{"compound": "CH₃NHCH₂CH₂N(CH₃)CH₃ surface species on a CoSi₂(111) slab with silicon termination", "method": "rev-vdW-DF2", "shortest interfacial N–Si bond, adsorbate N to surface Si [angstrom]": 2.06, "longest C–N bond in the adsorbed species [angstrom]": 1.50, "C–C bond length in the adsorbate [angstrom]": 1.53}